Computed values

compound  system  theory  remark  chain tilt angle from the surface normal [degrees]
clean gold (111) surface  ordered monolayer of the carboxylic acid C12H22O2 (R-COOH → RCOO* + ½ H2, R = undec-10-enyl), grafting density 4.58 molecules/nm², 1 per simulation cell  rev-vdW-DF2  this kind of calculation missed its lab check; such tilts were far too large; without the herringbone reconstruction  37